Relaxed structures from a DFT study of interstitial H near the interface of SiO2 on 4H-SiC(1-100)

They can include metastable forms and reference structures, such as a clean host or a free molecule. Learned potentials proposed many of the starting structures, and made any amorphous part.

A periodic cell (C80H5O69Si112, net moment 1 μB), relaxed in r2SCAN:
266
Lattice="12.3112 0 0 0 10.0772 0 -0.1149 0.7693 25.09" pbc="T T T"
Si 7.63 5.164 0.213
Si 4.536 5.269 0.181
C 7.758 7.062 0.225
C 1.499 7.18 0.245
C 4.613 7.186 0.157
H 3.042 10.032 0.174
Si 1.486 5.287 0.321
Si 10.752 5.136 0.356
C 10.748 7.031 0.379
C 6.077 4.569 1.05
Si 6.098 2.688 1.143
Si 3.033 2.779 1.135
C 9.16 4.538 1.131
Si 3.065 7.762 1.143
Si 6.168 7.769 1.071
Si 9.191 2.697 1.235
Si 12.297 2.65 1.164
C -0.006 4.533 1.169
C 3.041 4.671 1.181
Si 9.218 7.756 1.209
Si 12.287 7.759 1.193
C 3.048 9.63 1.197
C 12.239 9.636 1.193
C 6.172 9.652 1.161
C 9.198 9.652 1.18
Si 1.505 0.196 2.048
Si 4.596 0.203 2.03
C 1.53 2.087 2.035
C 4.555 2.1 2.009
Si 7.668 0.191 2.097
Si 10.728 0.187 2.104
C 7.636 2.087 2.072
C 10.747 2.08 2.076
Si 6.122 5.22 2.875
Si 9.179 5.214 2.918
Si 3.049 5.251 2.95
C 3.061 7.138 2.92
C 6.153 7.118 2.857
C 12.292 7.102 2.943
Si 12.291 5.203 2.95
C 9.215 7.109 2.951
Si 1.514 2.711 3.828
Si 4.573 2.712 3.806
Si 7.653 2.711 3.841
Si 10.742 2.707 3.842
C 1.517 4.598 3.839
C 4.592 4.603 3.805
C 7.647 4.595 3.802
C 10.733 4.594 3.817
Si 1.519 7.748 3.827
Si 7.669 7.737 3.815
Si 10.755 7.734 3.84
Si 4.608 7.755 3.789
C 1.504 9.636 3.821
C 4.598 9.641 3.805
C 7.672 9.625 3.847
C 10.741 9.622 3.855
Si 3.052 0.188 4.701
Si 6.126 0.19 4.71
Si 9.207 0.186 4.736
Si 12.283 0.188 4.725
C 3.045 2.082 4.703
C 6.11 2.081 4.694
C 9.201 2.081 4.72
C 12.28 2.084 4.713
Si 1.509 5.221 5.618
Si 4.592 5.23 5.588
Si 7.662 5.22 5.588
Si 10.742 5.228 5.603
C 1.517 7.119 5.606
C 4.602 7.125 5.572
C 7.673 7.117 5.589
C 10.752 7.118 5.609
Si 3.038 2.712 6.473
Si 6.125 2.71 6.462
Si 9.204 2.712 6.493
Si 12.278 2.713 6.487
C 3.057 4.599 6.497
C 6.122 4.594 6.468
C 9.208 4.598 6.485
C 12.271 4.599 6.502
Si -0.026 7.746 6.501
Si 3.063 7.745 6.48
Si 6.138 7.748 6.471
Si 9.212 7.747 6.489
C -0.027 9.634 6.498
C 3.049 9.634 6.479
C 6.133 9.635 6.481
C 9.214 9.635 6.504
C 4.585 2.083 7.333
C 1.494 2.083 7.365
C 7.661 2.083 7.36
C 10.747 2.093 7.401
Si 1.509 10.267 7.374
Si 4.59 10.264 7.354
Si 7.672 10.267 7.37
Si 10.752 10.271 7.394
Si 6.122 5.229 8.233
C 6.148 7.12 8.243
Si 3.061 5.229 8.279
Si 9.216 5.234 8.262
Si 12.262 5.232 8.281
C -0.032 7.123 8.288
C 3.064 7.122 8.268
C 9.216 7.126 8.268
Si 1.487 2.704 9.13
Si 4.591 2.711 9.086
Si 7.662 2.713 9.123
C 7.659 4.601 9.103
Si 1.518 7.749 9.15
Si 4.623 7.737 9.134
Si 7.679 7.754 9.143
C 4.599 9.621 9.125
C 7.682 9.638 9.146
Si 10.751 2.721 9.189
C 1.493 4.594 9.155
C 4.611 4.597 9.174
C 10.731 4.61 9.218
Si 10.736 7.755 9.177
C 1.506 9.634 9.157
C 10.759 9.644 9.176
C 3.05 2.052 9.92
C 6.109 2.076 9.966
C 9.193 2.086 10.026
Si 3.062 10.233 10.008
Si 6.131 10.27 9.993
Si 9.216 10.281 10.04
C -0.015 2.106 10.115
Si -0.019 10.279 10.077
Si 7.65 5.241 10.847
Si 1.488 5.242 10.918
C 1.522 7.132 10.934
C 4.662 7.116 10.926
C 7.683 7.139 10.934
Si 4.649 5.22 10.981
Si 10.721 5.261 11.02
C 10.718 7.155 10.994
Si 3.039 2.707 11.612
Si 6.066 2.685 11.713
Si 9.208 2.695 11.792
C 3.036 4.593 11.755
C 9.123 4.571 11.785
Si 3.112 7.702 11.775
Si -0.025 7.771 11.806
Si 6.168 7.804 11.811
C 3.076 9.573 11.801
C 6.139 9.677 11.766
C 9.221 9.697 11.834
Si -0.014 2.763 11.927
C 6.211 4.559 11.873
C -0.042 4.659 11.937
Si 9.181 7.82 11.86
C -0.015 9.634 11.878
C 4.517 2.094 12.597
C 7.603 2.121 12.636
C 1.614 2.058 12.655
C 10.734 2.095 12.715
Si 1.568 10.234 12.678
Si 4.594 10.28 12.653
Si 7.649 10.335 12.663
Si 10.762 10.302 12.76
O 8.706 4.94 13.167
O 3.282 6.932 13.238
O -0.062 7.12 13.319
O 6.367 7.48 13.449
Si 7.161 4.447 13.53
Si 2.991 5.339 13.454
O 8.974 7.56 13.504
Si 0.091 5.521 13.61
H 10.66 2.475 13.743
O 7.309 2.834 13.898
O 2.128 2.521 13.965
Si 3.772 2.78 14.123
H 4.632 9.827 14.062
O 1.566 5.253 14.213
O 1.701 9.742 14.224
O 7.608 9.716 14.187
O 4.009 4.41 14.34
Si 7.64 8.087 14.288
O 10.816 9.835 14.342
O 11.387 5.123 14.815
O 6.693 5.111 14.907
O 4.225 2.091 15.495
O 2.779 7.762 15.733
Si 1.749 9.02 15.654
O 7.616 7.804 15.9
Si 11.191 9.437 15.852
O 0.225 8.537 15.976
Si 11.332 4.723 16.369
Si 6.099 5.181 16.396
O 5.057 6.423 16.442
O 10.987 3.143 16.486
O 9.939 8.719 16.577
O 11.501 0.647 16.768
Si 3.968 7.538 16.816
O 2.267 10.114 16.755
Si 4.202 2.849 16.919
O 5.49 3.806 17.003
O 2.942 3.854 17.079
O 10.111 5.507 17.092
Si 8.478 8.378 17.14
O 4.615 9.033 17.106
O 0.437 4.958 17.163
O 7.376 5.384 17.347
Si 11.675 2.055 17.459
Si 3.573 10.16 17.723
O 0.9 2.455 17.756
Si 1.533 3.95 17.839
O 4.171 1.58 17.944
O 7.795 9.666 17.941
Si 8.797 5.574 18.022
O 3.225 7.104 18.199
O 8.725 7.236 18.348
O 10.973 2.082 18.919
O 8.903 4.385 19.148
H 9.45 8.525 19.242
O 3.166 9.591 19.194
O 1.848 4.36 19.371
Si 3.32 8.007 19.541
Si 7.94 10.19 19.486
O 9.584 9.46 19.591
O 8.018 1.727 19.808
O 4.812 7.76 20.107
Si 8.605 3.284 20.336
O 11.704 8.099 20.396
Si 11.294 2.179 20.503
O 2.095 7.574 20.478
O 6.994 9.288 20.45
Si 1.256 4.314 20.873
Si 10.744 9.308 20.867
O 0.259 3.033 20.951
O 11.469 10.717 21.006
O 9.959 2.857 21.106
O 0.403 5.69 21.087
Si 0.65 7.287 21.121
Si 6.071 8.027 21.071
O 6.921 6.653 21.212
O 7.787 4.176 21.432
O 2.463 4.119 21.951
O 9.649 9.005 21.977
Si 7.791 5.65 22.175
O 9.226 6.456 22.302
O 5.46 8.32 22.514
O 0.625 7.894 22.594
Si 9.347 7.887 23.102
O 2.936 8.969 23.114
Si 2.757 4.502 23.508
Si 4.471 8.924 23.633
O 4.105 5.418 23.746
O 7.319 5.474 23.712
Si 1.415 8.794 23.675
O 0.749 10.297 23.668
O 4.986 10.482 23.723
O 7.654 0.898 23.852
O 10.494 0.873 23.881
O 1.469 5.424 23.896
O 7.966 8.236 23.897
H 10.681 5.513 24.025
O 10.639 8.124 24.043
Si 11.981 1.037 24.577
Si 6.179 1.111 24.563
Si 9.072 1.206 24.613
O 2.864 3.252 24.57
O 5.963 2.72 24.747
O -0.09 2.655 24.765
O 9.081 2.828 24.816

A periodic cell (C80H5O69Si112, charge -1), relaxed in r2SCAN:
266
Lattice="12.3112 0 0 0 10.0772 0 -0.1149 0.7693 25.09" pbc="T T T"
Si 7.631 5.204 0.145
Si 4.529 5.308 0.17
C 7.765 7.112 0.177
C 1.483 7.205 0.236
C 4.592 7.216 0.171
H 3.03 10.046 0.17
Si 10.745 5.172 0.332
Si 1.478 5.318 0.308
C 10.738 7.063 0.363
C 6.084 4.605 1.034
Si 6.162 7.799 1.039
Si 6.096 2.718 1.121
Si 3.027 2.809 1.11
C 9.151 4.572 1.118
Si 3.048 7.786 1.127
Si 9.183 2.729 1.217
Si 12.295 2.678 1.153
C 12.297 4.562 1.167
C 3.034 4.7 1.182
Si 9.211 7.786 1.183
Si 12.276 7.784 1.177
C 3.04 9.655 1.197
C 6.165 9.681 1.151
C 9.191 9.682 1.172
C 12.233 9.665 1.192
Si 1.496 0.219 2.036
Si 4.593 0.228 2.011
C 1.529 2.112 2.027
C 4.552 2.128 1.996
Si 7.663 0.215 2.078
Si 10.72 0.211 2.087
C 7.631 2.112 2.059
C 10.741 2.107 2.067
C 6.151 7.14 2.845
Si 6.115 5.24 2.858
Si 9.181 5.237 2.901
Si 12.281 5.224 2.939
Si 3.045 5.273 2.941
C 9.208 7.133 2.939
C 12.285 7.125 2.941
C 3.05 7.161 2.919
Si 1.514 2.728 3.809
Si 4.572 2.731 3.788
Si 7.651 2.728 3.818
Si 10.741 2.725 3.827
C 1.511 4.617 3.837
C 4.589 4.622 3.796
C 7.646 4.616 3.793
C 10.727 4.613 3.81
Si 1.512 7.768 3.82
Si 4.605 7.773 3.774
Si 7.665 7.757 3.801
Si 10.747 7.753 3.829
C 7.668 9.646 3.839
C 10.735 9.643 3.849
C 1.5 9.657 3.819
C 4.596 9.662 3.798
Si 3.048 0.203 4.693
Si 6.125 0.206 4.701
Si 9.202 0.201 4.727
Si 12.279 0.204 4.717
C 3.045 2.1 4.694
C 6.113 2.101 4.685
C 9.199 2.099 4.712
C 12.281 2.102 4.706
Si 1.505 5.244 5.609
Si 4.591 5.245 5.574
Si 7.66 5.244 5.576
Si 10.736 5.243 5.589
C 1.511 7.138 5.605
C 4.599 7.142 5.566
C 7.669 7.136 5.582
C 10.746 7.134 5.604
Si 3.043 2.721 6.466
Si 6.124 2.72 6.454
Si 9.207 2.721 6.486
Si 12.275 2.723 6.479
C 3.054 4.612 6.488
C 6.121 4.608 6.459
C 9.204 4.611 6.476
C 12.268 4.612 6.493
Si 3.06 7.758 6.477
Si 6.135 7.761 6.467
Si 9.207 7.759 6.485
Si 12.28 7.758 6.499
C 3.047 9.647 6.475
C 6.132 9.649 6.476
C 9.212 9.648 6.5
C 12.28 9.646 6.495
C 4.588 2.092 7.324
C 1.497 2.094 7.354
C 7.663 2.094 7.352
C 10.748 2.102 7.392
Si 1.506 10.276 7.373
Si 4.59 10.274 7.352
Si 7.672 10.277 7.371
Si 10.75 10.28 7.395
Si 6.124 5.237 8.229
C 6.147 7.13 8.238
Si 3.056 5.235 8.276
Si 9.209 5.24 8.258
Si 12.262 5.238 8.278
C -0.037 7.131 8.285
C 3.064 7.13 8.266
C 9.212 7.134 8.263
Si 1.488 2.708 9.126
Si 4.595 2.715 9.079
Si 7.664 2.717 9.123
C 1.491 4.599 9.144
C 7.657 4.606 9.094
Si 4.626 7.743 9.14
C 4.599 9.627 9.12
C 7.683 9.644 9.146
Si 10.751 2.723 9.184
C 4.61 4.604 9.162
C 10.728 4.615 9.206
Si 1.515 7.753 9.153
Si 7.678 7.759 9.151
Si 10.732 7.759 9.183
C 1.502 9.64 9.155
C 10.757 9.648 9.177
C 3.054 2.057 9.911
C 6.11 2.079 9.96
C 9.197 2.088 10.022
Si 3.062 10.236 10.008
Si 6.131 10.272 9.999
C -0.016 2.105 10.105
Si -0.023 10.278 10.091
Si 9.22 10.282 10.056
Si 7.65 5.242 10.844
Si 1.487 5.242 10.915
C 1.521 7.134 10.931
C 4.671 7.121 10.925
C 7.686 7.141 10.934
Si 4.652 5.227 10.978
Si 10.722 5.264 11.016
C 10.715 7.158 10.989
Si 3.038 2.705 11.612
Si 6.067 2.679 11.718
C 3.038 4.593 11.74
Si 9.212 2.689 11.799
C 9.124 4.566 11.773
Si 3.116 7.704 11.771
Si -0.029 7.768 11.815
Si 6.182 7.806 11.837
C 3.078 9.575 11.79
C 6.143 9.68 11.765
C 9.229 9.701 11.849
Si -0.016 2.759 11.924
C 6.21 4.553 11.852
C -0.04 4.653 11.917
Si 9.181 7.823 11.879
C -0.017 9.631 11.892
C 1.61 2.054 12.642
C 4.514 2.093 12.594
C 7.605 2.116 12.634
C 10.737 2.094 12.72
Si 1.574 10.225 12.696
Si 4.595 10.279 12.656
Si 7.653 10.324 12.689
Si 10.77 10.297 12.825
O 8.698 4.948 13.143
O 3.295 6.927 13.219
O 12.228 7.098 13.311
Si 7.155 4.454 13.522
Si 2.996 5.339 13.45
O 6.398 7.492 13.459
O 8.988 7.56 13.505
Si 0.081 5.499 13.611
H 10.676 2.493 13.743
O 2.11 2.539 13.938
O 7.308 2.84 13.883
Si 3.755 2.773 14.133
H 4.631 9.818 14.058
O 1.567 5.259 14.185
O 1.751 9.726 14.224
O 7.616 9.705 14.198
O 4.003 4.4 14.323
Si 7.672 8.072 14.359
O 10.854 9.858 14.403
O 11.385 5.033 14.773
O 6.638 5.131 14.851
O 4.159 2.051 15.489
O 2.828 7.72 15.696
Si 1.792 8.976 15.662
O 7.675 7.755 15.934
O 0.268 8.488 15.932
Si 11.209 9.371 15.931
Si 11.361 4.561 16.328
O 11.136 2.958 16.353
Si 6.116 5.124 16.384
O 5.066 6.356 16.471
O 9.983 8.577 16.569
Si 3.989 7.491 16.824
O 2.319 10.047 16.765
Si 4.213 2.8 16.931
O 5.519 3.718 16.906
O 11.546 10.592 16.922
O 3.012 3.864 17.142
O 0.471 4.857 17.089
O 10.115 5.241 17.055
O 4.652 8.975 17.092
O 7.424 5.218 17.261
Si 8.552 8.242 17.277
Si 11.78 1.979 17.481
O 1.04 2.355 17.645
Si 3.632 10.1 17.741
Si 1.557 3.884 17.83
O 4.198 1.53 17.933
Si 8.817 5.381 18.018
O 7.829 9.468 18.042
O 3.192 7.082 18.176
O 8.791 6.991 18.311
O 11.19 2.31 18.935
O 8.854 4.209 19.138
O 3.231 9.542 19.205
O 1.753 4.321 19.37
Si 3.271 7.95 19.55
O 9.764 10.122 19.562
Si 8.036 9.878 19.683
O 7.845 1.667 19.961
O 4.65 7.545 20.248
H 8.414 8.546 20.24
O 11.641 8.185 20.331
Si 8.525 3.113 20.359
O 1.976 7.611 20.41
O 6.475 9.467 20.412
Si 11.324 2.187 20.55
Si 10.713 9.499 20.69
Si 1.181 4.371 20.882
O 11.7 0.682 21.04
O 9.931 2.758 21.122
O 0.21 3.118 21.12
O 0.337 5.751 21.07
Si 0.531 7.363 21.055
Si 5.963 8.062 21.052
O 6.897 6.714 21.213
O 7.833 4.206 21.441
O 2.453 4.216 21.922
O 9.788 9.137 21.982
Si 7.809 5.699 22.101
O 9.23 6.537 22.297
O 0.593 7.913 22.568
O 5.429 8.239 22.581
Si 9.391 7.994 23.019
O 2.912 8.986 23.123
Si 2.745 4.544 23.473
Si 1.38 8.807 23.631
Si 4.45 8.927 23.616
O 7.343 5.516 23.679
O 0.766 10.328 23.694
O 4.965 10.489 23.728
O 4.094 5.449 23.755
O 7.641 0.937 23.854
O 10.494 0.912 23.898
O 1.455 5.447 23.904
O 8.017 8.324 23.893
H 10.683 5.522 24.012
O 10.657 8.161 24.045
Si 6.162 1.134 24.535
Si 11.982 1.067 24.558
Si 9.064 1.239 24.588
O 2.856 3.293 24.554
O 5.942 2.744 24.737
O -0.087 2.685 24.768
O 9.073 2.861 24.809

A periodic cell (C80H5O69Si112, charge +1), relaxed in r2SCAN:
266
Lattice="12.3112 0 0 0 10.0772 0 -0.1149 0.7693 25.09" pbc="T T T"
Si 7.629 5.155 0.203
Si 4.539 5.277 0.174
C 7.759 7.061 0.22
C 1.507 7.187 0.236
C 4.616 7.194 0.155
H 3.048 10.035 0.17
Si 10.762 5.146 0.344
Si 1.495 5.294 0.307
C 10.755 7.047 0.338
Si 6.107 2.689 1.138
Si 3.039 2.783 1.122
C 9.168 4.545 1.123
C 6.082 4.573 1.052
Si 3.068 7.767 1.137
Si 6.165 7.776 1.064
Si 9.197 2.698 1.225
Si 12.304 2.654 1.154
C -0.001 4.543 1.162
C 3.046 4.678 1.179
Si 9.224 7.767 1.192
Si 12.296 7.769 1.173
C 3.054 9.634 1.194
C 12.244 9.644 1.185
C 6.18 9.657 1.157
C 9.204 9.657 1.175
Si 1.51 0.2 2.041
Si 4.602 0.207 2.024
C 1.537 2.092 2.024
C 4.562 2.103 2
Si 7.675 0.194 2.093
Si 10.736 0.191 2.098
C 7.646 2.09 2.064
C 10.754 2.085 2.067
Si 6.118 5.218 2.88
Si 9.191 5.215 2.918
Si 12.291 5.205 2.945
Si 3.054 5.253 2.947
C 3.063 7.141 2.916
C 6.157 7.118 2.853
C 9.22 7.112 2.935
C 12.291 7.106 2.928
Si 1.521 2.71 3.815
Si 4.58 2.712 3.799
Si 7.661 2.708 3.83
Si 10.751 2.706 3.835
C 1.518 4.6 3.835
C 4.593 4.602 3.802
C 7.654 4.597 3.797
C 10.737 4.594 3.811
Si 7.673 7.739 3.81
Si 10.757 7.737 3.834
Si 1.52 7.751 3.821
Si 4.61 7.756 3.787
C 1.507 9.639 3.816
C 4.604 9.644 3.801
C 7.677 9.627 3.843
C 10.745 9.625 3.849
Si 3.055 0.187 4.699
Si 6.132 0.19 4.709
Si 9.211 0.185 4.735
Si 12.288 0.188 4.723
C -0.022 2.085 4.707
C 3.051 2.083 4.695
C 6.121 2.083 4.688
C 9.209 2.083 4.714
Si 1.51 5.229 5.615
Si 4.594 5.229 5.584
Si 7.665 5.228 5.586
Si 10.743 5.228 5.596
C 1.515 7.124 5.601
C 4.603 7.126 5.57
C 7.675 7.12 5.583
C 10.752 7.119 5.603
Si -0.03 2.709 6.485
Si 3.047 2.708 6.472
Si 6.129 2.706 6.461
Si 9.214 2.708 6.493
C 3.056 4.598 6.491
C 6.125 4.594 6.462
C 9.209 4.597 6.479
C 12.273 4.599 6.495
Si -0.026 7.745 6.501
Si 3.062 7.745 6.481
Si 6.139 7.747 6.472
Si 9.213 7.746 6.489
C -0.026 9.633 6.495
C 3.051 9.633 6.476
C 6.136 9.634 6.478
C 9.217 9.634 6.501
C 4.592 2.08 7.326
C 1.501 2.082 7.357
C 7.668 2.082 7.353
C 10.754 2.091 7.396
Si 1.511 10.265 7.375
Si 4.593 10.262 7.355
Si 7.675 10.266 7.373
Si 10.755 10.269 7.397
Si 6.125 5.226 8.235
C 6.147 7.119 8.241
Si 3.057 5.225 8.282
Si 9.212 5.23 8.264
Si 12.265 5.228 8.282
C -0.035 7.121 8.286
C 3.063 7.119 8.267
C 9.214 7.123 8.265
Si 1.49 2.7 9.13
Si 4.596 2.706 9.082
Si 7.667 2.709 9.124
C 7.659 4.597 9.098
Si 4.624 7.734 9.141
C 4.599 9.617 9.121
C 7.682 9.635 9.145
Si 10.754 2.715 9.188
C 1.492 4.59 9.15
C 4.611 4.595 9.167
C 10.731 4.607 9.21
Si 1.516 7.745 9.154
Si 7.678 7.75 9.151
Si 10.734 7.75 9.184
C 1.504 9.631 9.155
C 10.758 9.639 9.175
C 3.055 2.049 9.915
C 6.112 2.072 9.961
C 9.198 2.081 10.024
Si 3.063 10.229 10.009
Si 6.131 10.265 9.996
Si 9.218 10.275 10.048
C -0.012 2.099 10.111
Si -0.022 10.272 10.085
Si 7.65 5.236 10.846
Si 1.486 5.236 10.92
C 1.52 7.127 10.934
C 4.664 7.114 10.929
C 7.682 7.134 10.936
Si 4.649 5.221 10.982
Si 10.721 5.259 11.02
C 10.714 7.151 10.994
Si 3.037 2.7 11.614
Si 6.069 2.677 11.715
C 3.036 4.588 11.748
Si 9.211 2.687 11.797
C 9.124 4.563 11.777
Si 3.111 7.698 11.778
Si -0.029 7.764 11.813
Si 6.173 7.801 11.828
C 3.075 9.569 11.795
C 6.139 9.675 11.765
C 9.221 9.694 11.84
Si -0.013 2.755 11.93
C -0.043 4.65 11.931
C 6.209 4.551 11.86
Si 9.178 7.817 11.874
C -0.02 9.627 11.883
C 4.518 2.09 12.593
C 7.605 2.117 12.636
C 1.613 2.048 12.652
C 10.736 2.088 12.72
Si 1.568 10.221 12.684
Si 4.592 10.276 12.655
Si 7.648 10.329 12.677
Si 10.76 10.293 12.789
O 8.701 4.944 13.151
O 3.282 6.929 13.237
O 12.238 7.105 13.318
Si 7.157 4.449 13.522
Si 2.991 5.336 13.455
O 6.379 7.489 13.459
O 8.975 7.559 13.511
Si 0.083 5.506 13.615
H 10.665 2.48 13.744
O 7.309 2.837 13.891
O 2.125 2.517 13.956
Si 3.768 2.774 14.124
H 4.624 9.819 14.06
O 1.563 5.246 14.202
O 1.711 9.702 14.215
O 7.608 9.715 14.194
O 4.007 4.403 14.332
Si 7.651 8.085 14.325
O 10.813 9.826 14.367
O 11.383 5.083 14.806
O 6.658 5.128 14.87
O 4.205 2.079 15.493
Si 1.749 8.996 15.659
O 2.78 7.737 15.762
O 7.644 7.802 15.927
Si 11.181 9.416 15.888
O 0.224 8.52 15.975
Si 11.333 4.696 16.371
Si 6.108 5.167 16.381
O 10.997 3.114 16.497
O 5.081 6.422 16.461
O 9.945 8.697 16.624
O 2.267 10.112 16.733
O 11.508 0.622 16.803
Si 3.988 7.534 16.834
Si 4.197 2.85 16.914
O 5.488 3.793 16.968
O 2.955 3.875 17.086
O 0.445 4.943 17.145
O 10.126 5.484 17.091
O 4.613 9.04 17.102
Si 8.495 8.336 17.223
O 7.414 5.276 17.288
Si 11.702 2.038 17.474
O 0.937 2.433 17.716
Si 3.569 10.171 17.704
Si 1.535 3.938 17.828
O 4.164 1.586 17.938
Si 8.799 5.545 18.01
O 7.746 9.624 17.965
O 3.278 7.106 18.239
O 8.668 7.155 18.359
O 11.052 2.101 18.955
O 8.911 4.376 19.159
O 3.146 9.62 19.177
O 1.81 4.332 19.373
Si 8.029 10.236 19.446
Si 3.339 8.053 19.549
O 9.603 9.8 19.614
O 7.895 1.789 19.753
O 4.856 7.89 20.116
Si 8.565 3.259 20.304
O 11.668 8.135 20.418
Si 11.287 2.178 20.55
O 2.101 7.626 20.482
O 7.197 9.284 20.586
Si 10.715 9.398 20.692
Si 1.229 4.333 20.875
O 0.206 3.083 21.037
O 9.894 2.781 21.104
O 0.407 5.733 21.07
Si 0.647 7.329 21.103
Si 6.116 8.058 21.088
O 11.516 10.722 21.102
O 6.923 6.657 21.234
O 7.759 4.156 21.425
H 8.583 9.122 21.483
O 2.459 4.142 21.939
O 9.501 8.964 21.889
Si 7.778 5.613 22.156
O 9.237 6.405 22.295
O 5.509 8.337 22.541
O 0.634 7.901 22.593
Si 9.353 7.796 23.116
O 2.952 8.971 23.104
Si 2.76 4.508 23.49
Si 4.482 8.933 23.627
O 4.111 5.421 23.747
O 7.335 5.467 23.712
Si 1.429 8.803 23.659
O 0.773 10.309 23.676
O 4.985 10.495 23.726
O 7.663 0.882 23.848
O 10.498 0.857 23.875
O 1.474 5.428 23.893
O 7.986 8.201 23.89
H 10.691 5.51 24.017
O 10.657 8.138 23.98
Si 11.99 1.043 24.563
Si 6.185 1.117 24.556
Si 9.081 1.209 24.605
O 2.87 3.26 24.561
O 5.982 2.727 24.741
O -0.096 2.662 24.756
O 9.089 2.83 24.807
